bare W(110) vs. amorphous Si3N4 (4.3 nm⁻² NH2, 4.3 nm⁻² NH), initial uptake of dicarbonyl(methylcyclopentadienyl)(nitrosyl)molybdenum after the inhibitor bis(dimethylamino)dimethylsilane (100 Pa; a full layer wherever it stays), precursor gas at 10 Pa by transition-state theory on r²SCAN+rVV10 (no better than guessing on published processes) (remark: this method missed its lab check on sticking probabilities; first steps on ideal surfaces, not a film's selectivity; one patch of a glass that a learned potential made; the slab has a lower form; this approach missed its lab check on selectivity; uptake on W(110) is rough) => log10 of the uptake rate on W(110) over that on Si3N4 (150 °C) 10.8, log10 of the uptake rate on W(110) over that on Si3N4 (250 °C) 8.2, log10 of the uptake rate on W(110) over that on Si3N4 (350 °C) 6.3
Ga on In's site in free-standing monolayer InSe by rev-vdW-DF2 (remark: a lower bound, as the guest's own compounds aren't counted; not checked against measurements) => formation energy when neutral (In-rich, with Ga from solid Ga) -0.09 eV, formation energy when neutral (Se-rich, with Ga from solid Ga) -0.98 eV
amorphous In-Ga-Zn oxide (In:Ga:Zn = 3:1:2), O atom (bonded to 2 In, 1 Ga and 1 Zn; 2.68 Å from the defect) at interstitial H (charge +1; as a hydroxyl; nearest metals Zn at 2.5 Å, In at 2.7 Å, Ga at 2.8 Å, Ga at 3.0 Å and In at 3.1 Å) by DFT (r2SCAN) (remark: such values missed their lab check; a learned potential made the glass; the structure isn't a minimum in HSE06) => quadrupole coupling C_Q of ¹⁷O 3.22 MHz, field-gradient asymmetry η 0.74
isolated neutral Rb–Zr diatomic system, spin-polarized (unrestricted), lowest state found by scalar-relativistic LDA (remark: unlike r2SCAN's) => net number of unpaired spins (0.6 Å apart) 1, net number of unpaired spins (0.7 Å apart) 1, net number of unpaired spins (1 Å apart) 1
OH-terminated a-WO3 (4.1 OH/nm²) as a model for tungsten native oxide, (dimethylamino)trimethylsilane adsorbed, A = 1.46 nm², P = 10 Pa by transition-state theory on ωB97M-V//r²SCAN+rVV10 (remark: not checked against measurements; one patch of a glass that a learned potential made) => log10 of the equilibrium fractional coverage by the intact molecule, ignoring reactions (250 °C) -8.1
cassiterite (SnO2), lanthanum replacing tin (La(Sn)), growth conditions chosen to minimise the dopant's formation energy, chemical potentials of -8.19 eV (La) and -3.41 eV (Sn) referenced to the elements by r²SCAN with HSE06 band edges + a polaron self-interaction correction (remark: not checked against measurements) => formation energy with Fermi level at valence band top (charge 0) 4.22 eV
Si at the Σ3 (112) coherent twin (symmetric tilt about [1-10]) in bcc Mo, replacing Mo, 1.37 solute atoms per nm² by LAK + Landauer transport (remark: the same calculation in r2SCAN missed its lab check on pure metals' clean boundaries; may not be converged) => specific resistance added to the clean boundary's 0.099 fΩ m², specific resistance 0.776 fΩ m², mean electron reflection probability 47.2 %, Landauer conductance per area 0.6086 ×10¹⁵ S/m²
polar orthorhombic (Pca21) ZrO2 with Mg on 3.12% of the cation sites and compensating vacancies on 1.56% of the O sites, (111) film at +2% biaxial strain, one quasi-random Zr31MgO63 cell, single domain, axis 1 the long one and 3 along the polarization as counted from fluorite by r²SCAN+rVV10 (remark: not checked against measurements) => elastic constant C44 71 GPa, elastic constant C55 56 GPa, elastic constant C66 94 GPa
bare W(110), reaction Hf(NMe2)4 → Hf(NMe2)3* + NMe2* (Hf(NMe2)4 = tetrakis(dimethylamido)hafnium) at a full inhibitor layer of butyl(dimethylamino)dimethylsilane (bound by SiMe2(nBu)(NMe2) → SiC8H20N* + ½ H2; 2.0 per nm²), less one molecule per cell,, 1.48 nm² cell, gas at 10 Pa by transition-state theory on r²SCAN+rVV10 (remark: not checked against measurements; from a constrained structure, not a true saddle; the product can fall back, so it assumes a further step that takes 1 s; the top may be a constrained point on the way into the layer; with estimated vibrations) => log10 of the net rate per site in s⁻¹, ignoring competing reactions (150 °C) 0.5, log10 of the net rate per site in s⁻¹, ignoring competing reactions (250 °C) -2.7, log10 of the net rate per site in s⁻¹, ignoring competing reactions (350 °C) -5.4
O vacancy near the interface of SiO2 on the polar faces of 4H-SiC, 0.9 Å inside the amorphous SiO2 layer from interface 1, which it forms with the Si face ((0001)) of 4H-SiC, at a site with 2 bonds to Si by hybrid DFT (HSE06) (remark: one site in one model; this method missed its lab check; includes rebonding) => mass-weighted displacement ΔQ between the charge states (+2/0) 10.3 amu^½ Å
a-Ga2O3, Ga atom (bonded to 4 O; to 5 O without the defect; 3.34 Å from the defect) at an O vacancy (charge 0; the missing O was bonded to 3 Ga; nearest metals Ga at 1.3 Å, Ga at 1.7 Å, Ga at 3.0 Å, Ga at 3.2 Å and Ga at 3.3 Å) by LAK on r²SCAN geometries (remark: such values missed their lab check; a learned potential made the glass; includes a lasting rearrangement of the glass) => quadrupole coupling C_Q of ⁷¹Ga -15.3 MHz
amorphous SiO2 with 4.1 OH per nm², O atom (bonded to C and Al, and to Si of the surface) of intact adsorbed AlMe2(OiPr), coverage 0.69 per nm² by HSE06 ΔSCF on r²SCAN+rVV10 geometries (remark: not checked against measurements; one small patch, and a learned potential made the glass; the surface is metastable, as it has a lower form; at best metastable, as a reacted form is lower) => core-level O 1s binding-energy shift (relative to O bonded to C and Al in gaseous AlMe2(OiPr)) 1.96 eV
polar orthorhombic (Pca2_1) ZrO2, Y on 6.25% of cation sites, Sc on 6.25% of cation sites, compensating O vacancies on 3.12% of O sites, all stresses relaxed to zero, one SQS model Zr28Y2Sc2O62, homogeneous (not domain-wall) switching with polar and spacer layers swapped by DFT (r2SCAN) (remark: the same calculation in r2SCAN+rVV10 missed its lab check; a more distorted form of the stress-free polar phase is lower; real films switch at far lower fields) => intrinsic coercive field from the path's steepest slope (forward) 5.0 MV/cm, intrinsic coercive field from the path's steepest slope (backward) 2.5 MV/cm
O_i point defect near the interface of a-HfO2 on a-InGaZnO4, 0.5 Å into the amorphous HfO2 from interface 1, bonded to 1 O + 1 Zn at charge +2, bonded to 1 Hf + 1 In + 1 Zn at charge -2, Fermi level at the VBM of amorphous InGaZnO4, against O2 molecules by HISS (remark: one site in one model; its depth differs with its charge; not checked against measurements) => formation energy (charge +1) -1.28 eV, formation energy (charge -1) 3.46 eV
gaseous Ru(CO)3(N2), name: tricarbonyl(dinitrogen)ruthenium by B2GP-PLYP-D3(BJ)//ωB97X-D3(BJ) (remark: not checked against measurements) => vertical ionization energy 8.38 eV, adiabatic ionization energy 7.68 eV, vertical electron affinity 1.09 eV, adiabatic electron affinity 1.66 eV, anion vertical detachment energy 2.12 eV
SiCl3 adsorbed on Si-terminated tetragonal MoSi2(112) precovered with 12.1 O per nm², 1.24 nm² cell by RPBE//rev-vdW-DF2 (remark: the same calculation in rev-vdW-DF2 missed its lab check on clean surfaces; the surface itself rearranges; the layer rearranges into a lower form than its reference; may include a further rebuilding of the surface) => formation energy (against HCl(g), SiH4(g) and H2(g)) -1.77 eV
the gas-phase ion-pair formation e⁻ + Ru(allyl)I(CO)2 → RuI(CO)2⁻ + allyl⁺ + e⁻ by r²SCAN-D4//ωB97X-D3(BJ) (remark: not checked against measurements) => thermochemical threshold energy at 0 K 7.88 eV
IrF2* + H* -> IrF* + HF* on Ir (111) by harmonic transition-state theory on r²SCAN+rVV10//rev-vdW-DF2 (remark: the same calculation in rev-vdW-DF2 missed its lab check on barriers) => log10 of the forward rate constant in s⁻¹ (200 °C, per site at unit coverages) 8.6, log10 of the forward rate constant in s⁻¹ (300 °C, per site at unit coverages) 9.3, log10 of the forward rate constant in s⁻¹ (400 °C, per site at unit coverages) 9.7, log10 of the backward rate constant in s⁻¹ (300 °C, per site at unit coverages) 7.0
InGaZnO4 (space group #10), interstitial nitrogen (N(i)), Ga and Zn ordered in rows, charge +2, C1 symmetry, local vibrational mode: the 3rd highest of 3 found about its light atoms, mostly of atoms other than the defect's N by DFT (r2SCAN) (remark: its lab check passed, but had no case like this; further local modes may be missing) => harmonic wavenumber 758 cm-1, harmonic wavenumber (¹⁵N in place of ¹⁴N at the defect's N) 757 cm-1
OH-terminated 4H-SiC(0001) (one OH per surface Si atom), etch step (*C)3Si(OH) + HF(g) + HF(g) → (*C)2SiF(OH) + *CH + HF(g) (HF breaking the Si-C back bond, with a second HF as the proton's relay), simulation cell of 0.98 nm² by transition-state theory on r²SCAN+rVV10 (remark: this method missed its lab check on barriers; on the hexagonally stacked one of this polytype's two terraces) => log10 of the rate constant of crossing the barrier in s⁻¹ (from the adsorbed state, 25 °C) -43.5, log10 of the rate constant of crossing the barrier in s⁻¹ (from the adsorbed state, 250 °C) -19.5, log10 of the rate constant of crossing the barrier in s⁻¹ (from the adsorbed state, 600 °C) -6.7
gas-phase dissociation MeOH⁺ → OCH3⁺ (rearranged) + H, parent molecule: methanol by ωB97M-V//ωB97X-D3(BJ) (remark: not checked against measurements) => dissociation energy at 0 K 0.93 eV
gas-phase dissociation BH2(PH3)⁻ (rearranged) → BH(PH3) + H⁻ by ωB97M-V//ωB97X-D3(BJ) (remark: not checked against measurements) => dissociation energy at 0 K 6.42 eV
one Na atom on free-standing graphene with a divacancy whose 4 rim atoms each carry one H by RPBE on r²SCAN+rVV10 geometries (remark: the same calculation in r2SCAN+rVV10 missed its lab check) => binding energy (at its deepest site, against the free atom, positive if bound) 0.52 eV, energy relative to the free atom (at the transition state for passing through) 1.28 eV, energy relative to an adatom on the pristine sheet (at its deepest site) -0.08 eV, energy relative to an adatom on the pristine sheet (at the transition state for passing through) 1.72 eV
V_Mo+H_ad defect complex in freestanding 2H-MoSe2 (monolayer) by hybrid DFT (HSE06) (remark: such values missed their lab check) => transition level above valence band (+1/0) 0.20 eV, transition level below conduction band (+1/0) 1.78 eV, transition level relative to the vacuum level (+1/0) -5.52 eV, transition level above valence band (0/-1) 1.09 eV, transition level below conduction band (0/-1) 0.89 eV, transition level relative to the vacuum level (0/-1) -4.63 eV
(2,4-dimethylpentadienyl)(ethylcyclopentadienyl)ruthenium adsorbed on Si0.5Ge0.5(100)-(2×1), with one H on each dimer atom, intact molecule, surface coverage 0.82 nm^-2 by r²SCAN+rVV10 (remark: one random arrangement of the alloy) => deformation energy of the surface 0.01 eV, deformation energy of the adsorbate 0.02 eV, interaction energy of the deformed adsorbate and surface -0.62 eV, nonlocal dispersion term of the adsorption energy -0.50 eV
amorphous Si2N2O with 1.7 NH2, 3.4 OH and 3.4 NH per nm², reaction O-H* + Si2H6 → O-SiH2(SiH3)* + H2, 1.18 nm² cell, gas at 10 Pa by transition-state theory on rev-vdW-DF2//r²SCAN+rVV10 (remark: this method missed its lab check on sticking probabilities; its edge-sharing tetrahedra may be unusually reactive; one patch of a glass that a learned potential made; the slab has a lower form) => Arrhenius activation energy of the reaction from the adsorbed state (250 °C) 1.26 eV, log10 of the rate constant of the reaction from the adsorbed state in s⁻¹ (250 °C) -0.1, log10 of the reverse rate constant in s⁻¹ (250 °C) -5.3, log10 of the reaction probability per collision (250 °C) -12.8
(In + Sb)-doped rutile TiO2 (8-f.u. cell, Ti sites substituted with 2 In and 2 Sb), stress-free C2/m cell, most stable ordering found, in the frame of the ideal rutile cell with a ≤ b by PBEsol on r²SCAN+rVV10 geometries (remark: not checked against measurements) => mean Born effective charge of Sb along a 6.13 e, mean Born effective charge of Sb along b 6.13 e, mean Born effective charge of Sb along c 5.06 e, mean Born effective charge of O along a -2.51 e, mean Born effective charge of O along b -2.51 e, mean Born effective charge of O along c -2.93 e
S_Al substitutional defect at the coincidence-site interface of NiAl(110) and Ta-terminated WC-structured TaN(0001), areal solute density 1/1.51 nm⁻², commensurate 13:20 surface cells, θ = 16.1°, ε(TaN) = 1.5%, -0.6% by DFT (r2SCAN) (remark: not checked against measurements; an idealized interface, with no sites tried inside the TaN; the host has moments that may be an artifact; the conductor would break within itself first) => free-surface segregation energy from a substitutional site in bulk NiAl (negative if bound) (solute on the TaN fracture surface) -4.22 eV
amorphous 2:1:1 indium-gallium-zinc oxide, O atom (neighbours Ga at 1.89 Å (which has 3 O), Zn at 1.98 Å (4 O), In at 2.09 Å (5 O); 2.6 Å from the defect) at an O vacancy (charge 0; the missing O was bonded to 2 In and 1 Ga; nearest metals Ga at 1.6 Å, In at 1.7 Å, In at 2.2 Å, Zn at 3.8 Å and In at 3.9 Å) by r²SCAN ΔSCF (remark: not checked against measurements; a learned potential made the glass) => core-level O 1s binding-energy shift (relative to its element's mean in the defect-free film) 0.05 eV
Cl-covered Si(001)-2×1, strained by −3.0% in its plane, reaction SiH4(g) + Cl* → H* + SiH3Cl(g) (exchange with a surface group; the two bonds swap partners) at a surface Si atom, A = 2.22 nm² per surface cell by HSE06-D3(BJ)//r²SCAN+rVV10 (remark: not checked against measurements) => activation barrier (from the adsorbed state) 1.61 eV, transition-state energy (relative to the separated reactants) 1.46 eV, reverse barrier (from the adsorbed products) 1.24 eV
Ni(CH3N(CH3)CH2C(CH3)O) adsorbed on Ni/Si-terminated NiSi(111) by rev-vdW-DF2 (remark: this method missed its lab check) => formation energy (against Ni(s), CH4(g), H2O(g), NH3(g) and H2(g)) 2.52 eV
a-In-Ga-Zn-O (In:Ga:Zn = 2:2:1) containing an H_i defect, averaged over sites by hybrid DFT (HSE06) (remark: a learned potential made the glass; not checked against measurements; the RPA puts such levels lower in energy) => transition level below conduction band (+1/-1, counting only the hydride at -1) -0.94 eV